{"compound": "tetragonal ScGa4N5", "space_group": "I4/m", "method": "HSE06", "calculated bandgap energy [eV]": 2.83}
{"compound": "monoclinic CdZn2SSe2", "space_group": "Cm", "system": "under uniaxial strain of +1% in the [100] direction", "method": "HSE06", "calculated bandgap energy [eV]": 2.09}
{"compound": "LiGaGe", "space_group": "F-43m", "method": "PBEsol", "calculated bandgap energy [eV]": 0.00}
{"compound": "monoclinic Al3PAsSb", "space_group": "Cm", "method": "r²SCAN", "calculated bandgap energy [eV]": 1.19}
{"compound": "trigonal CdIr2Sn2", "space_group": "P-3m1", "system": "biaxial ε_∥ = +1%, (0001) plane", "method": "HISS", "calculated bandgap energy [eV]": 0.00}
{"compound": "rhombohedral B3N2As", "space_group": "R32", "method": "GFN1-xTB (tight binding)", "remark": "doubtful: it relaxed to a cell whose proportions differ from the given one's by over 8%", "calculated bandgap energy [eV]": 1.61}
{"compound": "monoclinic Rb2AuCuSe2", "space_group": "C2/m", "method": "evGW0@r²SCAN", "calculated bandgap energy [eV]": 2.43}
{"compound": "rhombohedral MoZrSnSe6", "space_group": "R3", "method": "HSE06", "calculated bandgap energy [eV]": 0.21}
{"compound": "rhombohedral NaZnSeH", "space_group": "R-3m", "system": "biaxial ε_∥ = -1.5%, (11-20) plane", "method": "r²SCAN+SOC", "calculated bandgap energy [eV]": 2.72}
{"compound": "tetragonal CaMoSe4", "space_group": "I4_1/a", "method": "PBEsol", "calculated bandgap energy [eV]": 0.00}
{"compound": "2H-WS2", "space_group": "P63/mmc", "system": "+6.75% shear strain between [0001] and [1-100]", "method": "rVV10", "calculated bandgap energy [eV]": 0.93, "experiment": "unstrained WS2 (2H, P63/mmc): band gap = 1.35 eV (single crystal, 300 K, indirect, optical absorption)"}
{"compound": "In4AlAs5", "space_group": "R3m", "system": "on the lattice of In4AlP5", "method": "GW (G0W0 from r²SCAN)", "calculated bandgap energy [eV]": 1.42}
{"compound": "tetragonal Ca3SbBrCl2", "space_group": "P4/mmm", "method": "HSE06", "calculated bandgap energy [eV]": 2.58}
{"compound": "orthorhombic CuSi", "space_group": "Immm", "system": "at p = 7.5 GPa", "method": "HSE06", "calculated bandgap energy [eV]": 0.00}
{"compound": "cubic HfAuGa", "space_group": "F-43m", "method": "HSE06", "calculated bandgap energy [eV]": 0.84}
{"compound": "orthorhombic Ni2AuCu", "space_group": "Cmmm", "method": "r²SCAN", "calculated bandgap energy [eV]": 0.00}
{"compound": "monoclinic TeO2", "space_group": "C2", "method": "HSE06", "calculated bandgap energy [eV]": 3.94, "experiment": "TeO2 (amorphous): optical gap = 3.79 eV (UV optical absorption)"}
{"compound": "orthorhombic Ti2Pd", "space_group": "Fmmm", "method": "LAK", "calculated bandgap energy [eV]": 0.00}
{"compound": "monoclinic WO3", "space_group": "P2_1/c", "system": "uniaxial ε_[010] = +3%, ε_⊥ = 0", "method": "r²SCAN0+SOC", "calculated bandgap energy [eV]": 3.83, "experiment": "unstrained WO3 (P21/c): band gap = 2.7 eV (indirect)"}
{"compound": "rhombohedral Sc2SiGeSe6", "space_group": "R3", "method": "mTASK", "calculated bandgap energy [eV]": 2.06}
{"compound": "tetragonal AlB4N5", "space_group": "I-4m2", "system": "biaxial ε_∥ = -0.75%, (001) plane", "method": "M06-2X", "calculated bandgap energy [eV]": 7.54}
{"compound": "trigonal GaAl2P3", "space_group": "P3m1", "system": "at p = 2 GPa", "method": "HSE06", "calculated bandgap energy [eV]": 2.22}
{"compound": "TmBi2O4Br", "space_group": "P4/mmm", "system": "+0.75% biaxial strain in the (001) plane", "method": "PBEsol+U+SOC", "calculated bandgap energy [eV]": 1.03}
{"compound": "rhombohedral In2SiO", "space_group": "R-3m", "method": "AM05", "calculated bandgap energy [eV]": 0.00}